{"compound": "ordered Al0.5Ga0.5Te", "space_group": "P4/nmm", "system": "biaxially strained by -0.5% in the (001) plane", "method": "rev-vdW-DF2", "remark": "doubtful: the k-mesh, or the interpolation on it, may be too coarse", "density of states within about 0.2 eV of the Fermi level [states/eV per atom]": 0.435}
{"compound": "PbSi3CGe3", "space_group": "P3m1", "method": "GFN1-xTB (tight binding)", "density of states within about 0.2 eV of the Fermi level [states/eV per atom]": 0.113, "shear modulus (Hill average) [GPa]": 36.83, "Young's modulus (Hill average) [GPa]": 96.16, "elastic constant C11 [GPa]": 140.2, "elastic constant C12 [GPa]": 58.98, "elastic constant C13 [GPa]": 46.56}
{"compound": "Ga5N3As2", "space_group": "Cm", "method": "SOGGA", "formation energy [eV/atom]": -0.26}
{"compound": "Sn3Ge2SiN8", "space_group": "R3m", "system": "+1% strain applied along the [1-100] axis", "method": "DFT (PBEsol)", "volume [Å³/atom]": 11.3}
{"compound": "lutetium niobium selenide LuNbSe4", "space_group": "C2/c", "system": "biaxially strained by +1% in the (001) plane, cell otherwise fixed", "method": "HSE06 hybrid DFT", "calculated band gap [eV]": 0.38}
{"compound": "FePSe", "space_group": "P2_1/c", "method": "r2SCAN meta-GGA", "calculated band gap [eV]": 0.26}
{"compound": "RaMoF6", "space_group": "R-3m", "system": "+1% biaxial strain in the (11-20) plane", "method": "r2SCAN meta-GGA", "lattice constant a [Å]": 7.689, "lattice constant c [Å]": 7.527, "density [g/cm³]": 5.688, "mean distance to the nearest neighbour [Å]": 2.071, "shortest distance from F to its first shell of neighbours [Å]": 1.944, "longest distance from F to its first shell of neighbours [Å]": 1.977}
{"compound": "intermetallic IrCo3", "space_group": "Pm-3m", "method": "rMS-RPBEl", "volume [Å³/atom]": 11.9}
{"compound": "MgPbSn2Te4", "space_group": "Cmmm", "method": "GAM", "volume [Å³/atom]": 34.7}
{"compound": "titanium hafnium vanadium oxide TiHf2VO8", "space_group": "C222", "method": "HSE06 hybrid DFT", "remark": "doubtful: it includes the strain energy of another functional's geometry", "formation energy [eV/atom]": -3.21}
{"compound": "Mg2Hg2Se3S", "space_group": "Pm", "method": "DFT (PBEsol)", "median energy of the optical transitions [eV]": 4.222}
{"compound": "calcium yttrium selenide CaYSe2", "space_group": "R-3m", "system": "biaxially strained by +4.5% in the (0001) plane", "method": "r2SCAN meta-GGA", "reflectance at 589 nm [%]": 7.319, "refractive index at 589 nm": 1.305, "extinction coefficient at 589 nm": 0.565, "refractive index at 193 nm": 2.329, "extinction coefficient at 193 nm": 1.934}